Relaxed structures from a DFT study of the gas-phase protolysis SiH2ClNH2 + NH3 → SiH2(NH2)2 + HCl

They can include metastable forms and fragments. Learned potentials proposed many of the starting structures.

A free molecule (1 Cl, 4 H, 1 N and 1 Si atoms, singlet), relaxed in ωB97X-D3(BJ):
7
pbc="F F F"
N -0.608 0.758 0.504
H -1.177 1.367 -0.065
H -0.199 1.257 1.28
Si 0.191 -0.577 -0.187
H 0.701 -1.438 0.901
H -0.747 -1.273 -1.091
Cl 1.839 -0.093 -1.343
